Computed values

r2SCAN predicts that monoclinic LiPdAu$_{2}$O$_{4}$ (C2/m) has a states at Fermi level with spin-orbit coupling of 0.36 per eV per atom.

r²SCAN+rVV10 predicts that tetragonal Ba$_{4}$InBi$_{4}$ (P4$_{2}$/nmc) has a field gradient Vzz (Ba) of -3.24 ×10²¹ V/m², a field gradient's asymmetry (Ba) of 0.51, a quadrupole coupling size (Ba) of 18.5 MHz, a highest NQR line (Ba) of 9.64 MHz, a field gradient Vzz (In) of 1.13 ×10²¹ V/m² and a field gradient's asymmetry (In) of 0.00.